Simulation summary

[HSE] wurtzite GaN in No. 186, interstitial H atom next to N-site O, spin-polarized, total moment 1 μB at charge state +1 and 0 μB at charge state 0, not the lowest-energy structure but a metastable one at charge state +1 (remark: one charge is never the lowest (negative U); the pair isn't bound at some charges; from an extrapolated curve; such barriers missed their lab check, and real ones can be far lower): Eb,p (classical, CC diagram, q = 0 before capture) = 0.02 eV